Relaxed structures from a DFT study of Sn on Si's site at the Si core of the 90° Shockley partial in SiC (F-43m)

They can include metastable forms and reference structures, such as a clean host or a free molecule. Learned potentials proposed many of the starting structures, and made any amorphous part.

The defect in the dipole's cell (C288Si287Sn), relaxed in r2SCAN:
576
Lattice="15.0888 -15.1411 0.0158 16.9147 15.1411 -0.0209 0 0 12.3218" pbc="T T T"
Si 17.444 -12.287 0.011
C 12.053 -10.415 0.01
Si 13.835 -9.778 0.009
C 8.443 -7.881 0.016
C 13.823 -7.883 0.006
Si 15.608 -7.254 0.006
C 15.645 -5.363 0.005
C 20.925 -5.369 0.007
Si 22.699 -4.779 0.023
Si 6.601 -4.697 0.01
Si 17.432 -4.733 0.003
C 22.753 -2.894 0.024
C 27.847 -2.912 0.007
C 6.522 -2.805 0.004
C 17.539 -2.843 0.001
Si 2.873 -2.198 0.01
Si 14.035 -2.197 0.002
C 2.613 -0.309 0.031
C 14.297 -0.314 0.003
Si 0.806 0.321 0.003
Si 6.007 0.326 0.013
C 16.283 2.212 -0.001
C 27.266 2.159 0.005
C 11.068 2.339 -0.004
Si 18.083 2.844 -0.005
Si 29.04 2.83 -0.007
Si 12.827 2.895 0.002
C 18.155 4.735 0.001
C 23.549 4.684 0.028
C 12.868 4.762 0.007
Si 25.352 5.332 0.004
Si 14.631 5.377 0.003
Si 19.951 5.356 0.005
C 9.358 7.279 -0.002
C 14.637 7.255 0.006
C 19.967 7.253 0.002
Si 11.116 7.87 0.02
Si 16.401 7.888 0
Si 21.756 7.887 0.006
C 11.088 9.729 0.048
C 16.362 9.775 -0.004
C 21.73 9.788 -0.004
Si 12.832 10.362 0.006
Si 18.127 10.408 -0.007
C 18.029 12.298 -0.015
Si 14.471 12.91 -0.018
Si 10.916 0.49 0.137
Si 23.545 2.758 0.065
Si 24.523 -2.32 0.171
C 25.057 -0.497 0.607
Si 8.831 0.46 1.195
C 26.59 -0.491 1.316
C 9.41 -2.736 1.447
C 13.047 -12.935 1.547
C 14.735 -10.406 1.549
C 20.029 -10.367 1.532
Si 16.503 -9.771 1.548
C 11.13 -7.887 1.546
C 16.49 -7.884 1.546
Si 12.93 -7.254 1.547
Si 18.26 -7.249 1.545
C 12.967 -5.353 1.547
C 18.292 -5.367 1.544
C 7.55 -5.299 1.546
Si 9.368 -4.664 1.506
Si 14.773 -4.729 1.546
Si 20.065 -4.746 1.548
C 20.149 -2.863 1.541
C 14.88 -2.836 1.547
Si 11.341 -2.154 1.527
Si 16.698 -2.203 1.539
C 22.173 -0.378 1.49
C 16.939 -0.317 1.526
Si 18.764 0.314 1.498
Si 30.171 0.313 1.511
C 13.654 2.22 1.542
C 18.964 2.202 1.528
Si 20.797 2.807 1.533
Si 4.937 2.897 1.534
Si 15.431 2.851 1.541
C 15.498 4.737 1.543
C 20.848 4.711 1.543
C 26.243 4.667 1.539
C 10.219 4.793 1.539
Si 6.683 5.45 1.528
Si 11.992 5.381 1.546
Si 17.277 5.369 1.541
C 17.291 7.26 1.541
C 22.668 7.252 1.549
Si 13.75 7.874 1.548
Si 19.071 7.891 1.54
C 13.715 9.751 1.549
C 19.039 9.785 1.536
Si 15.463 10.396 1.537
Si 20.819 10.427 1.535
C 15.37 12.281 1.524
Si 17.108 12.93 1.524
C 16.884 14.821 1.518
Si 14.807 -12.296 1.552
Si 11.131 -9.804 1.551
C 21.765 -7.845 1.555
Si 23.547 -7.279 1.554
Si 7.545 -7.232 1.558
C 23.542 -5.434 1.561
Si 25.293 -4.831 1.626
C 3.821 -2.819 1.555
Si 21.924 -2.267 1.554
Si 26.966 -2.326 1.555
Si 5.607 -2.155 1.574
C 5.325 -0.277 1.623
C 11.764 -0.301 1.591
Si 3.47 0.342 1.568
Si 13.507 0.328 1.56
C 3.222 2.227 1.551
C 8.534 2.241 1.627
Si 26.268 2.728 1.552
Si 10.234 2.937 1.558
Si 22.655 5.33 1.567
C 11.991 7.245 1.558
C 25.264 -2.99 1.716
C 24.384 2.109 1.657
Si 23.921 0.235 1.87
C 9.111 -0.31 2.916
Si 8.608 -2.123 3.03
C 29.276 -0.336 3.01
Si 21.342 0.272 3.019
Si 27.4 0.266 2.964
C 7.577 4.801 3.043
C 15.699 -12.927 3.095
Si 17.443 -12.286 3.103
C 12.049 -10.423 3.088
C 17.389 -10.401 3.09
Si 13.832 -9.782 3.087
Si 19.145 -9.759 3.084
C 8.443 -7.885 3.095
C 13.823 -7.888 3.086
C 19.129 -7.885 3.086
Si 15.607 -7.256 3.085
Si 20.888 -7.255 3.09
Si 10.237 -7.233 3.083
C 15.646 -5.366 3.084
C 20.899 -5.402 3.091
C 10.258 -5.306 3.07
Si 22.667 -4.839 3.095
Si 12.082 -4.706 3.086
Si 17.431 -4.734 3.084
Si 6.653 -4.642 3.094
C 22.675 -3.014 3.091
C 27.847 -2.902 3.102
C 12.167 -2.808 3.096
C 17.536 -2.846 3.08
C 6.648 -2.677 3.094
Si 2.864 -2.201 3.089
Si 14.027 -2.191 3.09
Si 19.326 -2.219 3.078
C 2.616 -0.31 3.09
C 14.303 -0.308 3.112
C 19.548 -0.331 3.057
Si 0.816 0.322 3.072
Si 10.88 0.34 3.1
Si 16.11 0.325 3.086
C 11.051 2.232 3.082
C 16.292 2.213 3.078
C 21.66 2.159 3.096
C 27.24 2.164 3.065
C 5.819 2.348 3.069
Si 18.091 2.843 3.073
Si 29.028 2.819 3.061
Si 7.582 2.94 3.056
Si 12.811 2.854 3.087
C 12.851 4.736 3.086
C 18.161 4.737 3.078
C 23.546 4.682 3.128
Si 25.352 5.328 3.086
Si 9.342 5.4 3.075
Si 14.622 5.364 3.083
Si 19.958 5.359 3.082
C 14.631 7.245 3.086
C 9.337 7.254 3.083
C 19.977 7.265 3.08
Si 11.107 7.848 3.103
Si 16.397 7.883 3.081
Si 21.772 7.904 3.085
C 11.09 9.701 3.13
C 16.359 9.77 3.077
C 21.762 9.827 3.075
Si 12.826 10.359 3.095
Si 18.123 10.406 3.074
C 18.023 12.294 3.064
Si 14.464 12.917 3.056
Si 6.015 0.496 3.212
Si 23.533 2.759 3.185
Si 24.357 -2.344 3.269
C 23.844 -0.511 3.733
Si 8.113 0.502 4.251
C 22.305 -0.498 4.406
C 26.732 -0.38 4.548
C 13.03 -12.939 4.624
Si 14.798 -12.301 4.631
C 14.73 -10.409 4.63
C 20.026 -10.364 4.632
Si 11.148 -9.782 4.629
Si 16.499 -9.773 4.629
C 11.14 -7.876 4.622
C 16.485 -7.886 4.627
C 21.775 -7.877 4.623
Si 18.255 -7.253 4.625
Si 23.545 -7.282 4.639
Si 7.544 -7.235 4.637
Si 12.935 -7.25 4.624
C 12.973 -5.354 4.621
C 18.285 -5.373 4.625
C 23.543 -5.427 4.646
C 7.55 -5.306 4.633
Si 20.057 -4.758 4.627
Si 9.367 -4.673 4.625
Si 14.775 -4.73 4.623
C 20.134 -2.886 4.623
C 3.806 -2.834 4.623
C 9.408 -2.75 4.625
C 14.888 -2.841 4.623
Si 21.906 -2.324 4.613
Si 26.958 -2.272 4.632
Si 16.7 -2.203 4.621
Si 5.575 -2.149 4.628
C 16.944 -0.317 4.621
Si 3.416 0.333 4.646
Si 13.448 0.338 4.649
Si 18.745 0.319 4.603
Si 30.148 0.309 4.571
C 3.248 2.228 4.624
C 13.656 2.22 4.627
C 18.954 2.208 4.616
C 8.445 2.314 4.572
Si 15.435 2.847 4.62
Si 20.778 2.822 4.621
Si 26.337 2.807 4.637
Si 4.973 2.907 4.622
Si 10.203 2.898 4.605
C 15.497 4.736 4.622
C 20.841 4.722 4.627
C 26.278 4.711 4.621
C 10.217 4.766 4.61
Si 22.648 5.341 4.649
Si 6.695 5.403 4.596
Si 11.985 5.37 4.627
Si 17.278 5.366 4.62
C 11.987 7.236 4.639
C 17.29 7.256 4.62
C 22.665 7.258 4.63
Si 13.747 7.867 4.628
Si 19.07 7.887 4.62
C 13.715 9.741 4.628
C 19.036 9.78 4.613
Si 15.461 10.396 4.616
Si 20.815 10.42 4.614
C 15.367 12.285 4.602
Si 17.107 12.931 4.602
C 16.884 14.822 4.585
Si 25.3 -4.825 4.685
C 25.277 -2.974 4.74
Si 11.3 -2.16 4.653
C 5.164 -0.285 4.68
C 11.59 -0.276 4.698
C 24.556 2.143 4.741
Si 24.988 0.26 4.955
C 7.825 -0.295 5.957
Si 21.514 0.263 6.049
C 10.275 -5.338 6.15
Si 8.32 -2.149 6.092
C 19.635 -0.333 6.103
C 29.357 -0.34 6.126
Si 27.564 0.263 6.081
C 21.691 2.16 6.138
C 5.873 2.254 6.145
Si 7.589 2.931 6.1
C 7.576 4.79 6.129
Si 9.343 5.386 6.149
C 18.028 12.297 6.145
Si 14.468 12.907 6.143
C 15.703 -12.927 6.17
Si 17.453 -12.286 6.173
C 12.051 -10.415 6.171
C 17.391 -10.397 6.169
Si 13.833 -9.778 6.17
Si 19.144 -9.743 6.164
C 8.443 -7.884 6.177
C 13.821 -7.883 6.167
C 19.134 -7.869 6.165
Si 15.605 -7.253 6.167
Si 20.903 -7.252 6.163
Si 10.242 -7.246 6.164
C 15.643 -5.362 6.166
C 20.925 -5.377 6.167
Si 22.698 -4.784 6.184
Si 6.601 -4.7 6.171
Si 12.092 -4.72 6.162
Si 17.43 -4.732 6.165
C 22.752 -2.898 6.185
C 27.844 -2.917 6.168
C 6.524 -2.81 6.165
C 12.2 -2.83 6.161
C 17.538 -2.842 6.162
Si 2.872 -2.197 6.171
Si 14.037 -2.199 6.163
Si 19.336 -2.214 6.154
C 2.611 -0.31 6.191
C 14.303 -0.316 6.165
Si 0.806 0.32 6.164
Si 16.1 0.324 6.153
Si 6.05 0.357 6.176
C 16.291 2.212 6.159
C 27.263 2.158 6.166
C 11.086 2.343 6.153
Si 18.087 2.845 6.156
Si 23.544 2.758 6.226
Si 29.037 2.829 6.154
Si 12.837 2.898 6.161
C 18.157 4.735 6.162
C 23.549 4.683 6.189
C 12.871 4.764 6.167
Si 25.351 5.33 6.165
Si 14.633 5.378 6.164
Si 19.952 5.356 6.166
C 9.339 7.241 6.159
C 14.637 7.255 6.167
C 19.967 7.253 6.163
Si 11.103 7.851 6.181
Si 16.401 7.888 6.161
Si 21.756 7.887 6.167
C 11.08 9.714 6.209
C 16.362 9.774 6.157
C 21.73 9.787 6.156
Si 12.826 10.355 6.167
Si 18.127 10.408 6.153
Si 24.522 -2.323 6.332
Si 10.925 0.497 6.295
C 25.056 -0.499 6.768
Si 8.82 0.496 7.312
C 26.589 -0.493 7.477
C 9.414 -2.75 7.601
C 8.458 2.313 7.6
C 13.044 -12.936 7.705
Si 14.804 -12.296 7.708
C 14.734 -10.406 7.708
C 20.028 -10.369 7.693
Si 11.13 -9.805 7.713
Si 16.501 -9.77 7.707
C 11.13 -7.889 7.708
C 16.488 -7.883 7.706
C 21.773 -7.879 7.699
Si 12.929 -7.255 7.709
Si 23.544 -7.293 7.712
Si 7.545 -7.234 7.719
Si 18.258 -7.249 7.704
C 12.967 -5.354 7.709
C 18.29 -5.366 7.704
C 23.541 -5.444 7.721
C 7.551 -5.303 7.706
Si 9.37 -4.671 7.665
Si 14.772 -4.73 7.708
Si 20.063 -4.744 7.704
C 20.148 -2.862 7.699
C 3.822 -2.816 7.715
C 14.881 -2.837 7.71
Si 21.924 -2.268 7.714
Si 26.964 -2.329 7.716
Si 11.342 -2.158 7.684
Si 16.698 -2.203 7.701
Si 5.608 -2.15 7.725
C 22.172 -0.378 7.65
C 11.766 -0.306 7.745
C 16.94 -0.317 7.689
Si 3.476 0.34 7.722
Si 13.509 0.327 7.718
Si 18.764 0.315 7.66
Si 30.169 0.311 7.671
C 3.256 2.227 7.693
C 13.667 2.218 7.696
C 18.965 2.202 7.691
Si 26.266 2.728 7.713
Si 20.797 2.807 7.695
Si 4.98 2.9 7.678
Si 10.211 2.943 7.679
Si 15.438 2.85 7.699
C 15.5 4.738 7.703
C 20.848 4.711 7.704
C 26.243 4.666 7.7
C 10.221 4.793 7.7
Si 22.655 5.329 7.728
Si 6.694 5.403 7.669
Si 11.991 5.38 7.706
Si 17.278 5.37 7.702
C 11.988 7.243 7.718
C 17.291 7.26 7.702
C 22.668 7.251 7.71
Si 13.748 7.873 7.708
Si 19.072 7.891 7.701
C 13.713 9.749 7.71
C 19.04 9.786 7.696
Si 15.461 10.395 7.697
Si 20.82 10.429 7.695
C 15.368 12.28 7.684
Si 17.107 12.929 7.683
C 16.882 14.82 7.677
Si 25.291 -4.838 7.787
C 5.331 -0.263 7.768
C 24.383 2.109 7.817
C 25.262 -2.994 7.876
Si 23.92 0.235 8.03
C 9.106 -0.307 9.027
Si 27.4 0.265 9.124
Si 7.588 2.937 9.13
C 15.699 -12.928 9.243
Si 17.443 -12.287 9.243
C 12.049 -10.423 9.249
C 17.39 -10.401 9.246
Si 13.832 -9.783 9.248
Si 19.145 -9.76 9.241
C 13.823 -7.888 9.247
C 19.129 -7.886 9.242
Si 15.607 -7.256 9.246
Si 20.887 -7.255 9.233
Si 10.237 -7.233 9.245
C 15.646 -5.366 9.246
C 20.899 -5.401 9.24
C 10.258 -5.305 9.232
Si 12.081 -4.706 9.248
Si 17.431 -4.734 9.244
C 22.676 -3.014 9.25
C 17.536 -2.846 9.242
C 6.647 -2.678 9.247
Si 2.864 -2.202 9.247
Si 19.326 -2.219 9.238
Si 8.607 -2.122 9.17
C 2.615 -0.312 9.243
C 19.548 -0.331 9.218
C 29.276 -0.336 9.171
Si 0.816 0.322 9.228
Si 10.873 0.34 9.243
Si 16.108 0.325 9.247
Si 21.342 0.272 9.18
C 11.055 2.232 9.199
C 16.291 2.213 9.24
C 27.24 2.164 9.225
C 5.826 2.343 9.232
Si 18.091 2.843 9.235
Si 29.028 2.819 9.22
Si 12.813 2.853 9.227
C 12.851 4.735 9.244
C 18.161 4.736 9.24
C 7.577 4.799 9.206
Si 25.352 5.328 9.247
Si 9.342 5.398 9.235
Si 14.622 5.364 9.243
Si 19.958 5.359 9.243
C 14.63 7.245 9.246
C 9.337 7.253 9.245
C 19.977 7.264 9.241
Si 16.397 7.883 9.242
Si 21.772 7.904 9.245
C 16.359 9.77 9.237
C 21.762 9.827 9.235
Si 18.123 10.405 9.234
C 18.023 12.294 9.224
Si 14.464 12.917 9.216
C 8.442 -7.885 9.257
Si 22.667 -4.839 9.252
Si 6.653 -4.643 9.251
C 27.847 -2.903 9.263
C 12.166 -2.808 9.256
Si 14.026 -2.191 9.252
C 14.301 -0.308 9.273
C 21.66 2.159 9.258
Si 23.533 2.759 9.347
C 23.546 4.682 9.29
Si 11.107 7.847 9.264
C 11.09 9.7 9.291
Si 12.826 10.359 9.256
Si 24.357 -2.344 9.428
Si 6.01 0.487 9.37
C 23.845 -0.51 9.893
Si 8.115 0.469 10.373
C 8.537 2.247 10.543
C 22.306 -0.498 10.566
C 26.733 -0.378 10.709
Si 30.15 0.31 10.731
Si 10.238 2.891 10.728
Si 6.685 5.448 10.739
C 16.886 14.824 10.744
C 13.032 -12.938 10.782
Si 14.801 -12.301 10.787
C 14.731 -10.41 10.789
C 20.028 -10.366 10.792
Si 11.149 -9.781 10.79
Si 16.501 -9.774 10.788
C 11.14 -7.874 10.784
C 16.487 -7.887 10.787
C 21.767 -7.842 10.767
Si 18.257 -7.253 10.784
Si 23.547 -7.269 10.797
Si 7.544 -7.233 10.797
Si 12.935 -7.249 10.786
C 12.972 -5.353 10.783
C 18.287 -5.374 10.785
C 23.544 -5.417 10.805
C 7.549 -5.303 10.793
Si 20.059 -4.759 10.783
Si 25.302 -4.82 10.845
Si 9.365 -4.666 10.784
Si 14.776 -4.73 10.785
C 20.135 -2.887 10.782
C 3.802 -2.839 10.782
C 14.887 -2.841 10.785
C 9.402 -2.736 10.779
Si 21.907 -2.324 10.772
Si 26.96 -2.269 10.793
Si 5.571 -2.159 10.78
Si 11.296 -2.156 10.81
Si 16.699 -2.203 10.782
C 5.151 -0.306 10.824
C 16.942 -0.318 10.782
Si 3.409 0.331 10.8
Si 13.44 0.34 10.808
Si 18.744 0.318 10.764
C 3.216 2.225 10.765
C 13.642 2.221 10.783
C 18.952 2.207 10.779
Si 15.428 2.847 10.78
Si 20.777 2.821 10.782
Si 26.338 2.808 10.798
Si 4.933 2.899 10.766
C 15.495 4.735 10.783
C 20.841 4.721 10.788
C 26.279 4.712 10.783
C 10.214 4.764 10.772
Si 22.648 5.341 10.81
Si 11.986 5.37 10.788
Si 17.276 5.365 10.781
C 11.989 7.237 10.8
C 17.289 7.255 10.781
C 22.665 7.259 10.791
Si 13.749 7.868 10.788
Si 19.069 7.885 10.781
C 13.717 9.743 10.789
C 19.035 9.778 10.774
Si 15.462 10.397 10.776
Si 20.812 10.417 10.774
C 15.369 12.287 10.763
Si 17.109 12.931 10.762
C 25.278 -2.969 10.901
C 11.578 -0.272 10.852
C 24.557 2.143 10.902
Si 24.989 0.261 11.115
C 7.813 -0.27 12.123
Si 21.515 0.263 12.21
Si 27.567 0.265 12.242
C 15.697 -12.927 12.331
C 17.391 -10.398 12.329
Si 19.145 -9.742 12.325
C 19.136 -7.867 12.325
Si 10.242 -7.242 12.325
Si 20.902 -7.239 12.324
C 10.273 -5.33 12.311
Si 12.091 -4.716 12.323
C 12.196 -2.824 12.322
Si 19.337 -2.217 12.314
Si 8.316 -2.137 12.253
C 19.636 -0.335 12.264
C 29.36 -0.337 12.287
Si 16.096 0.324 12.313
C 5.683 2.175 12.31
C 21.692 2.16 12.299
Sn 7.596 2.942 12.251
C 7.575 5.001 12.293
Si 9.364 5.435 12.311
